| Crystal | Symmetry | Case | Theory | Remark | Result |
|---|---|---|---|---|---|
| SnIn₄Te₇ | P3̄m1, trigonal | - | OFR2 | - | density of states within about 0.4 eV of the Fermi level 0.332 states/eV per atom |
| Li2Ga2Se3Te | C2 | +2% biaxial strain in the (010) plane, other dimensions held | r2SCAN meta-GGA | - | energy relative to the unstrained cell 5.106 meV/atom; mean in-plane stress, positive in tension 1.570 GPa |
| CaSbNO₂ | Ima2, orthorhombic | - | MACE-MPA-0+D3(BJ) (machine-learned potential) | - | volume 12.7 Å³ per atom |
| δ-Al₃Ni₂ | P3̄m1, trigonal | +1.5% shear deformation between [0001] and [112̄0] | HSE06 hybrid DFT | - | density of states within about 0.2 eV of the Fermi level 0.206 states/eV per atom; energy relative to the unstrained cell 0.944 meV/atom; shear stress 1.521 GPa |
| AlGe3C3N | Pm | - | DFT-LDA | - | hole mass (harmonic mean over directions) 0.481 m_e; shear modulus (Hill average) 153.7 GPa; Young's modulus (Hill average) 365.2 GPa; highest zone-centre vibration of the computed cell 790.5 cm⁻¹; Poisson's ratio (Hill average) 0.188; Vickers hardness (empirical estimate) 23.21 GPa |
| Zn2Mg3Te5 | I-4m2 | - | DFT-LDA | - | volume 30.3 Å³ per atom |
| BaNi₂P₂ | I4/mmm, tetragonal | under an applied pressure of 3 GPa | r²SCAN+SOC | - | volume 17.7 Å³ per atom |
| Cu2ZrP2 | P-3m1 | +4.5% uniaxial strain along [0001], other dimensions held | DFT-LDA | without LO-TO splitting | highest zone-center phonon 337 cm⁻¹ |
| CdGaSbTe | R3m, rhombohedral | - | r²SCAN+D3(BJ)-ATM | - | calculated smallest direct gap 0.326 eV |
| PdIn₂ | I4/mcm, tetragonal | - | DFT-LDA | doubtful | density of states within about 0.2 eV of the Fermi level 0.363 states/eV per atom |
| Mn₃Rh | Pm3̄m, cubic | +2.25% equibiaxial strain in (001), other strain components zero | DFT (PBEsol) | doubtful | mean distance to the nearest neighbour 2.540 Å; shortest distance from Mn to its first shell of neighbours 2.540 Å; longest distance from Mn to its first shell of neighbours 2.568 Å |
| Ba₃Sr₃Zn₂ | Immm, orthorhombic | - | HSE06 hybrid DFT | - | formation energy -0.07 eV per atom |